First-principles data

HSE06 run on monoclinic ZrO2, Al-for-Zr substitution neighboring an O vacancy defect (Al_Zr–Vac_O), charge 0, spin 1/2, on the O site with 3 Zr at a mean 2.09 Å, about C1 symmetry, nucleus: Zr with 6 O at 2.04 to 2.29 Å, 3.45 Å from the atom with the most spin (remark: hardly checked against measurements for such a metal; the orbital term is left out, and may be large; the isotropic part lacks core polarization) finished: axial hyperfine parameter b of ⁹¹Zr (defined by A∥ = a + 2b) = -11.2 MHz
r2SCAN on HSE06 geometries run on ZrHfO4 [Pc], Al-for-Hf substitution neighboring an Al-for-Hf substitution (Al_Hf–Al_Hf), polar orthorhombic phase, Hf and Zr in alternate (001) planes, charge -1, spin 1/2, about C1 symmetry, nucleus: Zr with 7 O at 2.03 to 2.33 Å, 2.22 Å from the atom with the most spin (remark: this charge is never the stable one; the isotropic part lacks core polarization; in a test radical the isotropic part was over 25% off the all-electron value) finished: axial hyperfine parameter b of ⁹¹Zr (defined by A∥ = a + 2b) = -0.58 MHz